Within HISS, an O vacancy with added 2 F near the interface of amorphous SiO2 on amorphous InGaZnO4 (model 2) (in the amorphous InGaZnO4, 1.3 Å away from interface 2) (remark: one site in one model; not checked against measurements) is found to have a binding energy (positive if bound) relative to 2 free F atoms (charge 0 before and after) of 9.94 eV and a binding energy (positive if bound) relative to 2 free F atoms (Fermi level at the CBM of amorphous InGaZnO4) of 9.94 eV.

missing O atom with 2 F atoms added, near the boundary of amorphous Al2O3 on amorphous InGaZnO4 (in the amorphous InGaZnO4, 2.5 Å away from interface 2) was studied in HISS (remark: one site in one model; a nearby site is lower; a lower state of another sort isn't counted; a lower structure may be missing; not checked against measurements), where its binding energy (positive if bound) relative to 2 free F atoms (Fermi level at the VBM of amorphous InGaZnO4) equals 3.29 eV and its binding energy (positive if bound) relative to 2 free F atoms (Fermi level at mid-gap of amorphous InGaZnO4) equals 6.84 eV.

Within r2SCAN meta-GGA, missing O atom with 2 F atoms added, near the boundary of amorphous HfO2 on amorphous InGaZnO4 (in the amorphous HfO2, 0.0 Å away from interface 1) (remark: one site in one model; includes a wider rearrangement of the stack; not checked against measurements) is found to have a binding energy (positive if bound) relative to 2 free F atoms (charge +1 before and after) of 9.74 eV and a binding energy (positive if bound) relative to 2 free F atoms (charge 0 before and after) of 9.88 eV.

missing O atom with 2 F atoms added, near the boundary of amorphous HfO2 on amorphous InGaZn4O7 (in the amorphous InGaZn4O7, 0.9 Å away from interface 2) was studied in HSE06 hybrid DFT (remark: one site in one model; a nearby site is lower; a lower state of another sort isn't counted; a lower structure may be missing; not checked against measurements), where its binding energy (positive if bound) relative to 2 free F atoms (Fermi level at the VBM of amorphous InGaZn4O7) equals 6.00 eV and its binding energy (positive if bound) relative to 2 free F atoms (Fermi level at mid-gap of amorphous InGaZn4O7) equals 8.48 eV.

missing O atom with 2 F atoms added, near the boundary of amorphous HfO2 on amorphous In3GaZn2O8 (in the amorphous HfO2, 0.1 Å away from interface 1) was studied in HISS (remark: one site in one model; not checked against measurements), where its binding energy (positive if bound) relative to 2 free F atoms (charge 0 before and after) equals 11.45 eV.

an N vacancy with added 2 F near the interface of Si3N4 on Si(001) (0.1 Å deep in Si, measured from interface 1) was studied in HISS (remark: one site in one model; not checked against measurements), where its binding energy (positive if bound) relative to 2 free F atoms (charge +1 before and after) equals 11.54 eV, its binding energy (positive if bound) relative to 2 free F atoms (charge 0 before and after) equals 11.17 eV, its binding energy (positive if bound) relative to 2 free F atoms (charge -1 before and after) equals 10.68 eV, its binding energy (positive if bound) relative to 2 free F atoms (Fermi level at the VBM of Si) equals 11.54 eV, its binding energy (positive if bound) relative to 2 free F atoms (Fermi level at mid-gap of Si) equals 11.37 eV and its binding energy (positive if bound) relative to 2 free F atoms (Fermi level at the CBM of Si) equals 10.93 eV.

an O vacancy with added 2 F near the interface of amorphous Al2O3 on bixbyite In2O3(001) (7.3 Å into the bixbyite In2O3 from interface 1) was studied in r2SCAN meta-GGA (remark: one site in one model; not checked against measurements), where its binding energy (positive if bound) relative to 2 free F atoms (charge 0 before and after) equals 9.79 eV, its binding energy (positive if bound) relative to 2 free F atoms (Fermi level at the VBM of bixbyite In2O3) equals 5.96 eV, its binding energy (positive if bound) relative to 2 free F atoms (Fermi level at mid-gap of bixbyite In2O3) equals 7.63 eV and its binding energy (positive if bound) relative to 2 free F atoms (Fermi level at the CBM of bixbyite In2O3) equals 9.29 eV.

Within HISS, missing O atom with 2 F atoms added, near the boundary of amorphous HfO2 on amorphous InGa3Zn2O8 (in the amorphous HfO2, 1.0 Å away from interface 1) (remark: one site in one model; includes a wider rearrangement of the stack; a lower structure may be missing; not checked against measurements) is found to have a binding energy (positive if bound) relative to 2 free F atoms (charge +2 before and after) of 5.78 eV, a binding energy (positive if bound) relative to 2 free F atoms (Fermi level at the VBM of amorphous InGa3Zn2O8) of 5.78 eV, a binding energy (positive if bound) relative to 2 free F atoms (Fermi level at mid-gap of amorphous InGa3Zn2O8) of 6.70 eV and a binding energy (positive if bound) relative to 2 free F atoms (Fermi level at the CBM of amorphous InGa3Zn2O8) of 10.51 eV.

Within r2SCAN meta-GGA, missing O atom with 2 F atoms added, near the boundary of amorphous Al2O3 on amorphous InGaZn4O7 (in the amorphous Al2O3, 0.7 Å away from interface 1) (remark: one site in one model; includes a wider rearrangement of the stack; a lower structure may be missing; not checked against measurements) is found to have a binding energy (positive if bound) relative to 2 free F atoms (Fermi level at the VBM of amorphous InGaZn4O7) of 6.46 eV, a binding energy (positive if bound) relative to 2 free F atoms (Fermi level at mid-gap of amorphous InGaZn4O7) of 7.78 eV and a binding energy (positive if bound) relative to 2 free F atoms (Fermi level at the CBM of amorphous InGaZn4O7) of 9.10 eV.

Within HISS, missing O atom with 2 F atoms added, near the boundary of amorphous HfO2 on amorphous SiO2 (in the amorphous HfO2, 1.2 Å away from interface 1) (remark: one site in one model; includes a wider rearrangement of the stack; not checked against measurements) is found to have a binding energy (positive if bound) relative to 2 free F atoms (charge 0 before and after) of 12.25 eV and a binding energy (positive if bound) relative to 2 free F atoms (Fermi level at the CBM of amorphous HfO2) of 12.25 eV.

Within HSE06 hybrid DFT, an O vacancy with added 2 F near the interface of SiO2 on Si(001) (model 2) (in the amorphous SiO2, 0.2 Å away from interface 1) (remark: one site in one model; not checked against measurements) is found to have a binding energy (positive if bound) relative to 2 free F atoms (charge 0 before and after) of 10.23 eV, a binding energy (positive if bound) relative to 2 free F atoms (Fermi level at the VBM of Si) of 10.23 eV, a binding energy (positive if bound) relative to 2 free F atoms (Fermi level at mid-gap of Si) of 10.23 eV and a binding energy (positive if bound) relative to 2 free F atoms (Fermi level at the CBM of Si) of 10.23 eV.

missing O atom with 2 F atoms added, near the boundary of amorphous Al2O3 on amorphous In3GaZn2O8 (in the amorphous In3GaZn2O8, 0.4 Å away from interface 1) was studied in r2SCAN meta-GGA (remark: one site in one model; not checked against measurements), where its binding energy (positive if bound) relative to 2 free F atoms (charge 0 before and after) equals 10.28 eV.